Simulation summary

compound, case, method, remark, "energy of formation from the perovskites, 0.75 SrTiO3 + 0.25 SrHfO3 [meV per formula unit]"
perovskite SrTiO3/SrHfO3 (111) superlattice, "3/1 cation-layer stacking, stress-free", PBEsol, not checked against measurements, 56.2